First-principles data

| Crystal | Symmetry | Case | Theory | Remark | Result |
|---|---|---|---|---|---|
| HfO2 | Pca21 | C on O's site next to Mg on Hf's site, in its lowest form at each charge | DD-r2SCAN | not checked against measurements | lowest principal value of the elastic dipole (positive if it expands the crystal) (charge +2, Fermi level at the valence band top) -1.9 eV; middle principal value of the elastic dipole (positive if it expands the crystal) (charge +2, Fermi level at the valence band top) 6.3 eV; highest principal value of the elastic dipole (positive if it expands the crystal) (charge +2, Fermi level at the valence band top) 11.9 eV |
| 4H-silicon carbide | - | Fe-for-Si substitution, ground-state structure at each charge state q | DD-r2SCAN | not checked against measurements | lowest principal value of the elastic dipole (positive if it expands the crystal) (charge -1, Fermi level at the valence band top) 5.7 eV; middle principal value of the elastic dipole (positive if it expands the crystal) (charge -1, Fermi level at the valence band top) 5.7 eV; highest principal value of the elastic dipole (positive if it expands the crystal) (charge -1, Fermi level at the valence band top) 9.7 eV |